1. tetragonal terbium phosphate: r2SCANh cell parameter a 6.912 Å, c 6.033 Å; vs measured: a = 6.94, c = 6.068 Å (tetragonal)
2. chalcopyrite silver gallium sulfide: HSE06 Θ_D 265 K; vs measured: Debye temperature = 255 K (T -> 0 K)